Simulation summary

## Sc2ZnSnO6 in P-6m2
MACE-MPA-0+D3(BJ) (machine-learned potential) results
formation energy: -2.55 eV/atom

## strontium tin nitride (SrSnN2) in #129
HSE06 hybrid DFT results
calculated smallest direct gap: 1.864 eV

## α-quartz SiO2 in #154, at p = 5 GPa
Vashishta (force field) results
enthalpy relative to the P6222 structure: -40.78 meV/atom

## fluorite ZrO2, at p = 10 GPa
HSE06@PBE results
calculated band gap: 5.44 eV
expt.: ZrO2 (cubic fluorite, Fm-3m) at ambient pressure: band gap = 5.8 eV (indirect)

## GeSc2Se4 in #119
B3PW91 results
calculated band gap: 1.59 eV

## lead calcium zirconium oxide (PbCaZr2O6) in #123
r2SCAN meta-GGA results
electron effective mass: 0.70 m_e

## beta-HGaO2 in #31, biaxially strained by +2% in the (001) plane
r2SCAN meta-GGA results
longest distance from Ga to its first shell of neighbours: 2.126 Å
strain normal to the (001) plane: -1.256 %

## RuIn2 intermetallic in #70
MACE-MPA-0 (machine-learned potential) results
lowest optical phonon at the zone centre (negative if imaginary): 46.37 cm⁻¹

## Ga2TeSe in P-3m1
PBE+D3(BJ) results
volume: 27.2 Å³/atom

## SbGa2AlN4 in #111
revTPSS results
density of states within about 0.2 eV of the Fermi level: 0.292 states/eV per atom

## ZrGeSi in #22
PET-OMat-S (machine-learned potential) results
formation energy: -0.55 eV/atom

## MoSSe in #187
GFN1-xTB (tight binding) results
remark: doubtful: it relaxed to a cell whose proportions differ from the given one's by over 8%
volume: 19.0 Å³/atom

## Hf2N2O in Cmc21
DFT (PBE) results
electron effective mass: 0.86 m_e

## HfSi2O6 in C222, +4.5% shear strain between [001] and [100]
DFT (PBE) results
energy relative to the unstrained cell: 2.225 meV/atom
shear stress: 0.999 GPa

## Ti2TaVC4 in C2/m
SevenNet-l3i5 (machine-learned potential) results
lowest optical phonon at the zone centre (negative if imaginary): 124.6 cm⁻¹

## strontium cadmium tungsten oxide (Sr2CdWO6) in #44
DFT (PBEsol) results
remark: doubtful
hole mass (harmonic mean over directions): 0.702 m_e